First-principles data

LaLuCo2Si2 in Imma, #74 was studied in r²SCAN (remark: doubtful: the cell and its end members may not have kept one structure), where its enthalpy of mixing ΔH_mix from the P4/nmm end members LaCoSi and LuCoSi equals 30.64 meV per atom.